Computed values

Task: estimate the rev-vdW-DF2 result for Al(acac)Cl adsorbed on Al/Ni-terminated NiAl(110) (acac: acetylacetonate).
Answer: shortest bond from adsorbate Al to surface Ni 2.32 Å, shortest bond from adsorbate Al to surface Al 3.09 Å, longest C-C bond length within the adsorbate 1.49 Å, Al-O bond length within the adsorbate 1.83 Å, longest C-O bond length within the adsorbate 1.30 Å and Al-Cl bond length within the adsorbate 2.20 Å